Calculated properties

According to r2SCAN, an O atom (bonded to 2 In and 2 Zn; 3.19 Å from the defect) at an O vacancy (charge 0; the missing O was bonded to 3 In and 2 Zn; nearest metals In at 1.5 Å, Zn at 2.2 Å, Zn at 2.3 Å, In at 2.6 Å and In at 2.6 Å) in amorphous In-Zn-O with In:Zn = 1:5 (remark: not checked against measurements; a learned potential made the glass; with the core hole its sign may differ) has an initial-state O 1s core-level binding energy shift relative to the O average in the defect-free film of 0.54 eV and an initial-state chemical shift of the O 1s XPS binding energy from the same atom's defect-free value of 0.40 eV. At the r2SCAN level, an O atom (bonded to 2 In and 1 Zn; 3.77 Å from the defect) at an O vacancy (charge +2; the missing O was bonded to 1 In, 1 Ga and 1 Zn; nearest metals Ga at 2.1 Å, In at 2.5 Å, Zn at 2.5 Å, In at 3.3 Å and Ga at 3.4 Å) in low-density non-crystalline InGaZnO4 (mass density 4.75 g/cm³) (remark: not checked against measurements; a learned potential made the glass; without the cell's charged background, about 0.2 eV higher per unit of positive charge; with the core hole its sign may differ) shows an initial-state O 1s core-level binding energy shift relative to the O average in the defect-free film of 0.14 eV and an initial-state chemical shift of the O 1s XPS binding energy from the same atom's defect-free value of 0.52 eV. According to r2SCAN, an O atom (bonded to 2 Ga; 3.35 Å from the defect) at interstitial H (charge -1; as H on metal; nearest metals Ga at 1.6 Å, In at 2.4 Å, Zn at 2.9 Å, Ga at 2.9 Å and Ga at 3.0 Å) in amorphous 1:3:6 indium-gallium-zinc oxide (remark: not checked against measurements; a learned potential made the glass; usually not the lowest form at this charge; without the cell's charged background, about 0.2 eV higher per unit of positive charge; with the core hole its sign may differ) has an initial-state O 1s core-level binding energy shift relative to the O average in the defect-free film of -0.60 eV and an initial-state chemical shift of the O 1s XPS binding energy from the same atom's defect-free value of 0.09 eV. At the r2SCAN level, an O atom (bonded to 2 In and 1 Zn; 3.22 Å from the defect) at an O vacancy holding two H (charge 0; as two H on metals; the missing O was bonded to 3 In; nearest metals In at 2.0 Å, In at 2.2 Å, In at 2.5 Å, Zn at 2.6 Å and In at 3.6 Å) in amorphous 3:1:1 indium-gallium-zinc oxide (remark: not checked against measurements; a learned potential made the glass; with the core hole its sign may differ) shows an initial-state O 1s core-level binding energy shift relative to the O average in the defect-free film of -0.31 eV and an initial-state chemical shift of the O 1s XPS binding energy from the same atom's defect-free value of -0.01 eV. At the r2SCAN level, an O atom (neighbours Ga at 1.82 Å (which has 4 O), Ga at 1.83 Å (4 O), Zn at 2.11 Å (5 O); 2.65 Å from the defect) at an O vacancy (charge +2; the missing O was bonded to 3 Ga; nearest metals Ga at 2.3 Å, Ga at 2.3 Å, Ga at 2.6 Å, Ga at 2.8 Å and Ga at 3.5 Å) in amorphous Ga-Zn-O with Ga:Zn = 5:1 (remark: not checked against measurements; a learned potential made the glass; without the cell's charged background, about 0.2 eV higher per unit of positive charge; with the core hole its sign may differ) shows an initial-state O 1s core-level binding energy shift relative to the O average in the defect-free film of -0.17 eV and an initial-state chemical shift of the O 1s XPS binding energy from the same atom's defect-free value of -0.45 eV. According to r2SCAN, an O atom (bonded to 2 In and 2 Ga; 2.79 Å from the defect) at interstitial H (charge -1; as H on metal; nearest metals In at 1.8 Å, In at 2.0 Å, Ga at 2.8 Å, In at 3.0 Å and In at 3.6 Å) in amorphous In-Ga oxide (In:Ga = 1:2) (remark: not checked against measurements; a learned potential made the glass; usually not the lowest form at this charge; includes a lasting rearrangement of the glass; without the cell's charged background, about 0.2 eV higher per unit of positive charge; with the core hole its sign may differ) has an initial-state O 1s core-level binding energy shift relative to the O average in the defect-free film of -0.19 eV and an initial-state chemical shift of the O 1s XPS binding energy from the same atom's defect-free value of 0.26 eV. At the r2SCAN level, an O atom (bonded to 4 Zn; 3.92 Å from the defect) at an O vacancy (charge +2; the missing O was bonded to 4 Zn; nearest metals Zn at 2.3 Å, Zn at 2.7 Å, Zn at 2.8 Å, Zn at 3.4 Å and Zn at 3.7 Å) in amorphous Ga-Zn-O with Ga:Zn = 1:5 (remark: not checked against measurements; a learned potential made the glass; without the cell's charged background, about 0.2 eV higher per unit of positive charge; with the core hole its sign may differ) shows an initial-state O 1s core-level binding energy shift relative to the O average in the defect-free film of 0.02 eV and an initial-state chemical shift of the O 1s XPS binding energy from the same atom's defect-free value of 0.23 eV. According to PBEsol on HSE06 geometries, the model's only O atom bonded to two Si and one Hf in the amorphous SiO2 on the channel's upper face in a stack of HfO2/SiO2 on Si(110) (remark: atoms' shifts narrowly missed their lab check; one small model of the interface) has an initial-state O 1s binding-energy shift (relative to the mean line inside the amorphous SiO2 on the channel's upper face) of 0.86 eV. According to r2SCAN, an O atom (bonded to 1 In, 1 Ga and 1 Zn; to 1 In, 1 Ga and 2 Zn without the defect; 1.51 Å from the defect) at interstitial H (charge -1; as a hydroxyl; nearest metals Ga at 2.3 Å, Zn at 2.4 Å, Zn at 2.5 Å, Ga at 2.6 Å and In at 2.8 Å) in amorphous 1:1:2 indium-gallium-zinc oxide (remark: not checked against measurements; a learned potential made the glass; metals trap two of the electrons, and in HSE06 such forms are almost never as stable as charge +1; includes a lasting rearrangement of the glass; without the cell's charged background, about 0.2 eV higher per unit of positive charge; with the core hole its sign may differ) has an initial-state O 1s core-level binding energy shift relative to the O average in the defect-free film of -0.07 eV and an initial-state chemical shift of the O 1s XPS binding energy from the same atom's defect-free value of -0.34 eV. According to r2SCAN, an O atom (neighbours Ga at 1.84 Å (which has 4 O), Ga at 1.84 Å (4 O), Zn at 1.99 Å (4 O)) in amorphous In-Ga-Zn oxide (In:Ga:Zn = 4:2:3) (defect-free, quenched sample 3) (remark: not checked against measurements; a learned potential made the glass) has an initial-state O 1s core-level binding energy shift relative to the O average in the defect-free film of 0.44 eV. According to r2SCAN, an O atom (bonded to 2 In and 1 Ga; 3.78 Å from the defect) at interstitial H (charge -1; as a hydroxyl; nearest metals Ga at 2.4 Å, In at 2.5 Å, Ga at 2.8 Å, Ga at 2.9 Å and In at 3.0 Å) in amorphous 1:2:1 indium-gallium-zinc oxide (remark: not checked against measurements; a learned potential made the glass; it may ionize in a larger cell; metals trap two of the electrons, and in HSE06 such forms are almost never as stable as charge +1; includes a lasting rearrangement of the glass; without the cell's charged background, about 0.2 eV higher per unit of positive charge; with the core hole its sign may differ) has an initial-state O 1s core-level binding energy shift relative to the O average in the defect-free film of -0.34 eV and an initial-state chemical shift of the O 1s XPS binding energy from the same atom's defect-free value of -0.01 eV. At the r2SCAN level, an O atom (bonded to 3 In and 1 Zn; 3.32 Å from the defect) at an O vacancy (charge 0; the missing O was bonded to 3 In and 1 Zn; nearest metals In at 1.7 Å, In at 1.9 Å, Zn at 2.2 Å, In at 2.7 Å and In at 3.5 Å) in amorphous 5:1:3 indium-gallium-zinc oxide (remark: not checked against measurements; a learned potential made the glass; with the core hole its sign may differ) shows an initial-state O 1s core-level binding energy shift relative to the O average in the defect-free film of 0.19 eV and an initial-state chemical shift of the O 1s XPS binding energy from the same atom's defect-free value of 0.02 eV.